Simulation summary

bare AlN(10-10) surface, surface Al atom (bonded to 3 N, and to O of the adsorbate; level with the adsorbate-free surface's top heavy atom) beside reacted AlMe2(OiPr) (split into C4H10AlO (on Al and N) and CH3 (on Al)), surface coverage 0.59 nm⁻² | r2SCAN+rVV10 (remark: other products may be lower) | shortest bond length Al-N: 1.80 Å | longest bond length Al-N: 1.90 Å | bond length Al-O (to the adsorbate): 1.89 Å